Simulation summary

AgMnF3 (space group Pm-3m), on the lattice of AgZnF3 / MGGAC / density of states within about 0.2 eV of the Fermi level: 0.180 states/eV per atom / spin polarisation near the Fermi level: 75.24 % / largest spin moment on one atom: 4.510 μB
ScTlS2 (space group No. 166) / DFT (PBEsol) / formation energy: -1.42 eV/atom
KAg3CdC6N6 (space group P312) / r2SCAN meta-GGA / lattice constant a: 6.763 Å / lattice constant c: 8.485 Å / density: 3.119 g/cm³ / mean distance to the nearest neighbour: 1.487 Å / shortest distance from N to its first shell of neighbours: 1.165 Å / longest distance from N to its first shell of neighbours: 1.165 Å
D019 Ti3Sn (space group P63/mmc) / DFT (PBEsol) / density of states within about 0.2 eV of the Fermi level: 1.074 states/eV per atom
CuCoAl (space group No. 189) / DFT (PBEsol) / formation energy: -0.14 eV/atom
Mn8Ge (space group I4/mmm), +1.6% biaxial strain in the (001) plane / HSEsol / density of states within about 0.2 eV of the Fermi level: 0.530 states/eV per atom / energy relative to the unstrained cell: 5.614 meV/atom / mean in-plane stress, positive in tension: 4.897 GPa
SbGaO2Se (space group P4mm) / rMGGAC / mean electron effective mass: 0.33 m_e
InSbSTe2 (space group No. 44) / AM05 (remark: doubtful: it includes the strain energy of another functional's geometry) / formation energy: -0.15 eV/atom
ZnY2GeN4 (space group No. 121) / PET-OMat-S (machine-learned potential) / elastic constant C44: 27.24 GPa / Poisson's ratio (Hill average): 0.379 / longitudinal speed of sound in a polycrystal: 5.440 km/s / transverse speed of sound in a polycrystal: 2.400 km/s / elastic Debye temperature: 326.6 K
Sc3CoPt2 (space group P4/mmm) / DFT-LDA / density of states within about 0.2 eV of the Fermi level: 0.632 states/eV per atom / spin polarisation near the Fermi level: -4.48 % / largest spin moment on one atom: 0.346 μB
Rh2CoGe (space group No. 139) / r2SCAN meta-GGA (remark: doubtful: it relaxed to a cell whose proportions differ from the given one's by over 8%) / formation energy: -0.30 eV/atom
PbSbSe2I (space group No. 12) / r2SCAN meta-GGA / mean electron effective mass: 0.30 m_e